Mg4SSeTe2 (Cm)
functional: PBEsol
E_form: -1.0 eV/atom

ordered Mg0.5Zn0.5O (Pmc21, orthorhombic)
functional: RPBE
E_form: -2.0 eV/atom